DFT-HSE06 run on CoMo₂Sb₂O₁₀ (C2/c) finished: computed band gap = 2.95 eV
DFT-r2SCAN run on LaMnN2 (Pmmn) finished: formation energy = -1.15 eV per atom
DFT-r2SCAN run on CrCu₄Sn (F4̄3m) finished: formation energy = 0.03 eV per atom
DFT-r2SCAN run on Gd2CoSi2 (C2/m) finished: mean interband ε2 from 800 to 2500 nm = 23
DFT-r2SCAN run on LaPrCu₂O₂S₂ (P4mm) finished: electron mass (in the ab plane) = 0.44 m_e, electron mass (along c) = 3.3 m_e
r2SCAN+rVV10 run on C₉H₁₂O₈Zn (P1̄) finished: volume = 9.1 Å³ per atom
r2SCAN+rVV10 shifted to the HSE06 gap run on CH2O2·HF (Pnma) finished: refractive index at long wavelengths = 1.47, electronic permittivity = 2.17, refractive index at 589 nm = 1.48, birefringence at long wavelengths = 0.213, birefringence at 589 nm = 0.221, Abbe number = 74
r2SCAN shifted to the HSE06 gap run on LiCu3TiSe4 (P-43m) finished: direct absorption at 589 nm = 0.00 per μm, efficiency of an ideal solar cell 0.5 μm thick by direct absorption = 7.2 %
DFT-r2SCAN run on La₂NiRh₃As₄ (P4̄m2) finished: interband ε2 (3 eV) = 10, interband ε2 (5 eV) = 9.3
DFT-r2SCAN run on NbNi₄ (Imma) finished: interband ε2 (3 eV) = 22, interband ε2 (5 eV) = 7.9
DFT-r2SCAN run on NbO₂ (P2₁/c) finished: elastic constant (C46) = -6.8 GPa
DFT-r2SCAN run on LaFe₃Al₂ (P6/mmm) finished: reflectance (450 nm) = 52 %, reflectance (550 nm) = 60 %, reflectance (633 nm) = 56 %, reflectance (650 nm) = 56 %